First-principles data

Q: What does r2SCAN+rVV10 give for Pb2Cd2SeSTe2 (Pm)?
A: The hole mass (harmonic mean over directions) is 0.472 m_e.

Task: estimate the r2SCAN meta-GGA result for MgHg₂S₃ (Cc) (uniaxial strain ε = +2.4% along [010]).
Answer: energy relative to the unstrained cell 2.077 meV/atom and uniaxial stress, positive in tension 1.127 GPa

Q: What does r2SCAN+D3(BJ)-ATM give for ScHfTaO₆ (P4₂nm)?
A: The calculated band gap is 4.00 eV.

Q: What does DFT (PBEsol) give for Ta4V2C3 (P3m1) (remark: without LO-TO splitting)?
A: The highest zone-center phonon is 687 cm⁻¹.

Q: What does r2SCAN meta-GGA give for B₂NP (I-42d) (uniaxial strain ε = -2% along [100])?
A: The lattice constant c is 8.157 Å, the density is 3.256 g/cm³, the mean distance to the nearest neighbour is 1.706 Å, the shortest distance from B to its first shell of neighbours is 1.632 Å, the longest distance from B to its first shell of neighbours is 1.643 Å and the mean transverse strain is 0.395 %.

Task: estimate the B3LYP result for Ti₂Hf₅C₇ (R3m).
Answer: calculated band gap 1.84 eV

Task: estimate the HSE06 hybrid DFT result for TiMo5RuAg (Pmm2) (remark: doubtful: it includes the strain energy of another functional's geometry).
Answer: formation energy 0.18 eV per atom

Q: What does SevenNet-l3i5 (machine-learned potential) give for Hf₄PdHg (P4/mmm)?
A: The bulk modulus is 123 GPa.

Q: What does HSE06 hybrid DFT give for Sr₂Cu₂MgO₂S₂ (I4/mmm)?
A: The calculated smallest direct gap is 2.849 eV.

Q: What does PET-MAD-S 1.6+D3(BJ) (machine-learned potential) give for BeZn2Te3 (P3m1)?
A: The volume is 26.1 Å³ per atom.

Q: What does DFT (PBEsol) give for CsGaTe₂ (C2/c)?
A: The lattice constant a is 8.060 Å, the lattice constant b is 12.87 Å, the lattice constant c is 6.661 Å, the density is 4.854 g/cm³, the mean distance to the nearest neighbour is 2.949 Å and the β of the conventional cell is 114.9 °.

Q: What does PET-MAD-S 1.6 (machine-learned potential) give for MgAg₂Al₂ (C2/m) (ε_biax = +2.4% in the (001) plane)?
A: The energy relative to the unstrained cell is 8.522 meV/atom and the mean in-plane stress, positive in tension is 3.249 GPa.

Task: estimate the DFT-LDA result for VCo₃Al₂ (P4/mmm) (uniaxial strain ε = +2.4% along [001]).
Answer: density of states within about 0.2 eV of the Fermi level 1.159 states/eV per atom, largest spin moment on one atom 0.000 μB and spin polarisation near the Fermi level 22.26 %

Task: estimate the DFT (PBEsol) result for Ca₂HfVSb₄ (P2/m).
Answer: formation energy -0.54 eV per atom

Q: What does WC give for Hf₂Mn₃Ir (R-3m) (ε_biax = -3% in the (11-20) plane) (remark: not the ground state)?
A: The magnetic moment is 0.81 μB per atom.

Q: What does DFT (PBEsol) give for ZrNi₂Al (P6₃/mmc)?
A: The bulk modulus is 163 GPa.

Q: What does rev-vdW-DF2 give for TaSnSe₂ (P-6m2) (uniaxial strain ε = -0.75% along [1-100])?
A: The density of states within about 0.2 eV of the Fermi level is 0.436 states/eV per atom, the mean Fermi velocity is 5.062 10⁵ m/s, the energy relative to the unstrained cell is 0.448 meV/atom and the uniaxial stress, positive in tension is -0.851 GPa.

Task: estimate the DFT (PBEsol) result for NbIr₅ (Cmmm).
Answer: lowest optical phonon at the zone centre (negative if imaginary) 121.1 cm⁻¹

Task: estimate the PET-MAD-S 1.6 (machine-learned potential) result for Hg4S3Se (Pmn21).
Answer: volume 27.0 Å³ per atom

Q: What does HSE06 hybrid DFT give for In₂Ga₂Al₃Sb₇ (R3m)?
A: The calculated smallest direct gap is 0.595 eV.

Q: What does DFT (PBEsol) give for V₃WAl₂C₂ (P3m1)?
A: The bulk modulus is 193 GPa.

Task: estimate the DFT (PBEsol) result for Al₃N₂P (Imm2) (ε_biax = +1.6% in the (001) plane).
Answer: energy relative to the unstrained cell 3.767 meV/atom and mean in-plane stress, positive in tension 2.701 GPa

Task: estimate the HSE06 hybrid DFT result for Pb₄Cd₂S₃Se₃ (C2/m) (uniaxial strain ε = +0.75% along [010]) (remark: without LO-TO splitting).
Answer: highest zone-center phonon 209 cm⁻¹

Q: What does HSE06 hybrid DFT give for Ir₆SiGe (I-42m)?
A: The calculated band gap is 0.00 eV.

Q: What does HSE06 hybrid DFT give for MoNbW₂C₂ (Pm)?
A: The density of states within about 0.2 eV of the Fermi level is 0.347 states/eV per atom.

Q: What does DFT (PBEsol) give for Ta₅Ru (C2/m) (uniaxial strain ε = -3% along [010])?
A: The calculated band gap is 0.00 eV.

Task: estimate the DFT (PBEsol) result for HfSnO₄ (P-42₁m).
Answer: volume 12.4 Å³ per atom

Q: What does DFT (PBEsol) give for Li2TlPO4 (I-42m) (-1% uniaxial strain along [100])?
A: The lowest optical phonon at the zone centre (negative if imaginary) is 66.38 cm⁻¹.

Task: estimate the B3LYP result for FrCsPb₂F₆ (Fm-3m) (ε_biax = -2.4% in the (111) plane).
Answer: volume 23.4 Å³ per atom

Q: What does r2SCAN meta-GGA give for Nb₄N₃ (Cmmm)?
A: The formation energy is -1.09 eV per atom.

Task: estimate the DFT (PBEsol) result for wurtzite GaAs (P6₃mc) (ε_biax = -1.5% in the (11-20) plane).
Answer: energy relative to the unstrained cell 4.938 meV/atom and mean in-plane stress, positive in tension -2.288 GPa

Task: estimate the r2SCAN+D3(BJ) result for Sb₂BiPTe₂Se₄ (Cm).
Answer: formation energy -0.17 eV per atom